At the rev-vdW-DF2 level, CH3OH* decomposition to CH3* and OH* over the Si-terminated (210) facet of HfSi (lattice parameters ordered b < c < a) shows a C-O distance in the transition state (breaking bond) of 2.19 Å, a magnitude of the transition state's imaginary frequency (rigid slab) of 341 cm-1, a net Bader charge on the adsorbate in the transition state of -0.41 e and a zero-point correction to the forward barrier of -0.19 eV. At the rev-vdW-DF2 level, the reaction Ti(CH3CH(CH3)O)2* → TiO(CH3CH(CH3)O)* + CH3CHCH3* on N/Ti-terminated TiN(100) (remark: the barrier may be too low, as DFT didn't follow the whole path) shows a C-O distance in the transition state (breaking bond) of 1.98 Å, a magnitude of the transition state's imaginary frequency (rigid slab) of 456 cm-1, a net Bader charge on the adsorbate in the transition state of -0.19 e and a zero-point correction to the forward barrier of -0.10 eV.